Simulation summary

1. CsBiHg2S4 in No. 23: r²SCAN+rVV10 shifted to the HSE06 gap refractive index along the a axis at 589 nm 3.18, real part of the refractive index for E ∥ b at 589 nm 2.92, real part of the refractive index for E ∥ c at 589 nm 2.59
2. K5SnBi3 in No. 14: r²SCAN+rVV10 shifted to the HSE06 gap 589 nm refractive index for polarization 18° off the c-axis 2.95, principal refractive index at 589 nm (49° from a) 3.20, real part of the refractive index for E ∥ b at 589 nm 3.43
3. MnSeO4 in No. 62: r²SCAN+U shifted to the HSE06 gap refractive index along the a axis at 589 nm 1.82, real part of the refractive index for E ∥ b at 589 nm 1.83, real part of the refractive index for E ∥ c at 589 nm 1.82
4. KAuO in No. 139: r²SCAN shifted to the HSE06 gap refractive index at 589 nm (E ⊥ c) 2.17, real part of the refractive index for E ∥ c at 589 nm 1.95
5. Rb3Ag2UCl9 in No. 12: r²SCAN+U shifted to the HSE06 gap refractive index at 589 nm for light polarized almost perpendicular to the bc plane 1.84, real part of the refractive index for E ∥ b at 589 nm 1.93, 589 nm refractive index for polarization 8° off the c-axis 1.98
6. SnPO3F in No. 14: r²SCAN+rVV10 shifted to the HSE06 gap 589 nm refractive index for polarization 28° off the c-axis 1.78, real part of the refractive index for E ∥ b at 589 nm 1.81, principal refractive index at 589 nm (36° from a) 1.84
7. C14H26NiO6 in No. 2: r²SCAN+rVV10 shifted to the HSE06 gap principal refractive index at 589 nm (52° from a) 1.55, refractive index at 589 nm for light polarized at 39° to b 1.69, principal refractive index at 589 nm (39° from a) 1.78
8. Cs2YPu3O12 in C2/m: r²SCAN shifted to the HSE06 gap principal refractive index at 589 nm (26° from a) 2.15, 589 nm refractive index for polarization 58° off the c-axis 2.31, real part of the refractive index for E ∥ b at 589 nm 2.70
9. C10H14Cl2N8O3 in No. 2: r²SCAN+rVV10 shifted to the HSE06 gap principal refractive index at 589 nm (41° from a) 1.48, 589 nm refractive index for polarization 35° off the c-axis 1.82, refractive index at 589 nm for light polarized at 48° to b 1.92
10. ordered SrI1.5Br0.5 in No. 12: r²SCAN+rVV10 shifted to the HSE06 gap 589 nm refractive index for polarization 29° off the c-axis 1.92, real part of the refractive index for E ∥ b at 589 nm 1.92, principal refractive index at 589 nm (55° from a) 1.94
11. Cs2Pb2UTe6 in No. 12: r²SCAN shifted to the HSE06 gap with spin–orbit coupling n(589 nm, E ⊥ ab) 2.80, refractive index along the a axis at 589 nm 3.41, real part of the refractive index for E ∥ b at 589 nm 3.43
12. Na2Pb3Cl8 in No. 12: r²SCAN shifted to the HSE06 gap with spin–orbit coupling principal refractive index at 589 nm (4° from a) 1.99, real part of the refractive index for E ∥ b at 589 nm 2.01, 589 nm index of refraction with vibration direction nearly normal to (001) 2.01
13. LiMgInMo3O12 in No. 2: r²SCAN shifted to the HSE06 gap 589 nm refractive index for polarization 44° off the c-axis 1.94, principal refractive index at 589 nm (29° from a) 1.94, refractive index at 589 nm for light polarized at 29° to b 1.97
14. Li4US5 in No. 87: r²SCAN shifted to the HSE06 gap refractive index at 589 nm (E ⊥ c) 3.32, real part of the refractive index for E ∥ c at 589 nm 4.22
15. Tl2GeSe2S in No. 12: r²SCAN+rVV10 shifted to the HSE06 gap real part of the refractive index for E ∥ b at 589 nm 3.10, 589 nm refractive index for polarization 21° off the c-axis 3.40, principal refractive index at 589 nm (53° from a) 3.75
16. TbErSe2Br2 in No. 25: r²SCAN+rVV10 shifted to the HSE06 gap refractive index along the a axis at 589 nm 2.33, real part of the refractive index for E ∥ b at 589 nm 2.47, real part of the refractive index for E ∥ c at 589 nm 2.22
17. SrAg2HgBr6 in No. 146: r²SCAN+rVV10 shifted to the HSE06 gap refractive index at 589 nm (E ⊥ c) 2.19, real part of the refractive index for E ∥ c at 589 nm 2.18
18. Bi2(SO4)3 in No. 148: r²SCAN shifted to the HSE06 gap refractive index at 589 nm (E ⊥ c) 1.72, real part of the refractive index for E ∥ c at 589 nm 1.71
19. ZnIn2TeS3 in No. 10: r²SCAN+rVV10 shifted to the HSE06 gap real part of the refractive index for E ∥ b at 589 nm 2.82, principal refractive index at 589 nm (39° from a) 2.83, 589 nm refractive index for polarization 22° off the c-axis 2.87
20. C24H12B2N4S4 in No. 2: r²SCAN+rVV10 shifted to the HSE06 gap refractive index at 589 nm for light polarized at 26° to b 3.87, 589 nm index of refraction with vibration direction nearly normal to (001) 1.59, principal refractive index at 589 nm (20° from a) 2.23
21. CsSrScF6 in No. 74: r²SCAN shifted to the HSE06 gap refractive index along the a axis at 589 nm 1.45, real part of the refractive index for E ∥ b at 589 nm 1.47, real part of the refractive index for E ∥ c at 589 nm 1.47
22. Y2Te3 in No. 166: r²SCAN+rVV10 shifted to the HSE06 gap refractive index at 589 nm (E ⊥ c) 3.47, real part of the refractive index for E ∥ c at 589 nm 3.29
23. Li2AgAuI4 in I-42m: r²SCAN+rVV10 shifted to the HSE06 gap refractive index at 589 nm (E ⊥ c) 2.18, real part of the refractive index for E ∥ c at 589 nm 2.15
24. RbPbFeBr5 in No. 15: r²SCAN+U+rVV10 shifted to the HSE06 gap principal refractive index at 589 nm (34° from a) 1.92, real part of the refractive index for E ∥ b at 589 nm 1.96, 589 nm refractive index for polarization 11° off the c-axis 1.96
25. PbUO4 in No. 57: r²SCAN shifted to the HSE06 gap refractive index along the a axis at 589 nm 2.35, real part of the refractive index for E ∥ b at 589 nm 2.31, real part of the refractive index for E ∥ c at 589 nm 2.25
26. Rb2Li2HfTe4 in No. 21: r²SCAN+rVV10 shifted to the HSE06 gap refractive index along the a axis at 589 nm 2.43, real part of the refractive index for E ∥ b at 589 nm 2.46, real part of the refractive index for E ∥ c at 589 nm 2.40
27. Cu4PbP10 in No. 160: r²SCAN shifted to the HSE06 gap refractive index at 589 nm (E ⊥ c) 4.54, real part of the refractive index for E ∥ c at 589 nm 4.36
28. Cu2BeGeTe4 in No. 82: r²SCAN+rVV10 shifted to the HSE06 gap refractive index at 589 nm (E ⊥ c) 2.97, real part of the refractive index for E ∥ c at 589 nm 2.89
29. In2GaPuBr6 in No. 146: r²SCAN+rVV10 shifted to the HSE06 gap refractive index at 589 nm (E ⊥ c) 2.12, real part of the refractive index for E ∥ c at 589 nm 2.05
30. RbMn4(PO4)3 in Pnnm: r²SCAN+U shifted to the HSE06 gap refractive index along the a axis at 589 nm 1.67, real part of the refractive index for E ∥ b at 589 nm 1.66, real part of the refractive index for E ∥ c at 589 nm 1.67
31. Cs2RhU3O12 in No. 166: r²SCAN shifted to the HSE06 gap refractive index at 589 nm (E ⊥ c) 2.34, real part of the refractive index for E ∥ c at 589 nm 2.20
32. FrRbH2Cl4 in No. 97: r²SCAN+rVV10 shifted to the HSE06 gap refractive index at 589 nm (E ⊥ c) 1.67, real part of the refractive index for E ∥ c at 589 nm 1.58